Calculated properties

compound  system  theory  remark  result
α-cristobalite SiO2(101) with 4.9 single silanols per nm²  reaction O-SiH2(NHtBu)* + O → O-SiH(NHtBu)* + OH (hydrogen abstraction by a radical; following O-H* + SiH2(NHtBu)2 → O-SiH2(NHtBu)* + tBuNH2; the grafted Si is bonded to one O of the surface), 1.63 nm² cell  r2SCAN+rVV10  -  vacuum-aligned highest occupied eigenvalue of the initial slab -6.45 eV; pre-reaction slab LUMO (vs. vacuum) -1.18 eV; position of the slab's highest filled level on the vacuum scale following the reaction and release of any volatile product -4.89 eV; slab ε_LUMO referenced to the vacuum level (after the step, any evolved gas removed) -2.57 eV
2×1-reconstructed Si(001) with all other surface sites terminated by H  reaction SnH3* + H* → SnH2* + H2(g) (elimination from an adsorbed fragment; the group's H leaves with the other site's H) at the two atoms of one dimer (Si-SnH3 and Si-H), calculated in a cell of 2.36 square nanometers  r2SCAN+rVV10  its k-points omit Γ, so the gap may be too wide; the path's product lies well above the lowest  position of the slab's highest filled level on the vacuum scale following the reaction and release of any volatile product -5.14 eV; slab ε_LUMO referenced to the vacuum level (after the step, any evolved gas removed) -3.91 eV
AlN(10-10) with all outermost Al and N atoms singly capped by F and H respectively  etch step *Al + *NH2 + HBr(g) → *Al-Br + NH3(g) (HBr turning NH2 into NH3; once the site has reacted with 1 HBr), computational cell spanning 0.93 nm² in the surface plane  r2SCAN+rVV10  the reference surface relaxed to a lower form  pre-reaction highest occupied energy level of the slab with respect to vacuum -8.26 eV; E_LUMO (slab, before reaction, vs. vacuum) -3.47 eV
H-covered Si0.5Ge0.5(100) surface (2×1, 1 H on each dimer atom)  etch step (*Ge)2(*SiH)Ge• + F2(g) → (*Ge)2(*SiH)GeF + F(g) (the dangling bond taking F from F2), computational cell spanning 1.22 nm² in the surface plane  r2SCAN+rVV10  its k-points omit Γ, so the gap may be too wide; one random arrangement of the alloy  pre-reaction highest occupied energy level of the slab with respect to vacuum -4.99 eV; E_LUMO (slab, before reaction, vs. vacuum) -4.10 eV
hydroxylated α-Al2O3(0001), with 15.3 bridging OH per nm²  reaction O-H* + LaCp3 → O-La(C5H5)2* + CpH (first ligand exchange), calculated in a cell of 1.37 square nanometers  r2SCAN+rVV10  -  vacuum-aligned highest occupied eigenvalue of the initial slab -5.57 eV; pre-reaction slab LUMO (vs. vacuum) -0.60 eV; outward dipole moment of the cell at the transition state relative to the unreacted surface -0.80 e Å
amorphous HfO2 surface with 6.7 OH groups per square nanometer  reaction O-AlMeCl* + H2O → O-AlCl(OH)* + CH4 (co-reactant's ligand exchange; following O-H* + AlMe2Cl → O-AlMeCl* + CH4; the grafted Al is bonded to one O and one OH of the surface), calculated in a cell of 1.19 square nanometers  r2SCAN+rVV10  one patch of a glass that a learned potential made  position of the slab's highest filled level on the vacuum scale following the reaction and release of any volatile product -6.13 eV; slab ε_LUMO referenced to the vacuum level (after the step, any evolved gas removed) -1.80 eV; post-step minus pre-step surface dipole moment per cell (outward positive, any released gas excluded) 0.18 e Å